compound; symmetry; case; method; mean atomic volume [A^3/atom]
TaTiV2O8; Cm, #8; -2% biaxial strain in the (001) plane; PBEsol; 11.7